Computed values

At the GGA-PBEsol level, TiMnIr8 (#83) shows an enthalpy of mixing ΔH_mix from the I4/m end members MnIr4 and TiIr4 of -6.850 meV per atom, a Hill-averaged Poisson ratio of 0.244, an aggregate compressional wave velocity VP of 5.473 km/s, a shear sound speed (polycrystalline) of 3.186 km/s and a θD from the mean sound velocity of 437.9 K.